DFT results

monoclinic W₂NbS₃Se₃ (Cm, no. 8) by r2SCAN+D3(BJ) -> average of the 6 shortest interatomic distances from the Nb site 2.478 Å
monoclinic Nb₃S₅Te (Cm, no. 8) by rVV10 -> average of the 6 shortest interatomic distances from the Nb site 2.561 Å
monoclinic NbWCN (Pm, no. 6) by PBEsol -> average of the 6 shortest interatomic distances from the Nb site 2.229 Å
monoclinic BiNbO₄ (Cm, no. 8) by r2SCAN -> average of the 6 shortest interatomic distances from the Nb site 2.013 Å
monoclinic ordered NbZr₀.₅Ti₀.₅S₂Se₂ (C2/m, no. 12) by r2SCAN+D3(BJ) -> average of the 6 shortest interatomic distances from the Nb site 2.520 Å
Li3NbO4 (C2/m) by HSE06 -> average of the 6 shortest interatomic distances from the Nb site 1.986 Å
monoclinic NbP₄ (C2/c, no. 15) by PBEsol -> average of the 6 shortest interatomic distances from the Nb site 2.490 Å
monoclinic Sn₂NbTe₆ (C2/m, no. 12) by rVV10 -> average of the 6 shortest interatomic distances from the Nb site 2.850 Å
monoclinic InNbO₄ (P2/c, no. 13) by r2SCAN -> average of the 6 shortest interatomic distances from the Nb site 2.007 Å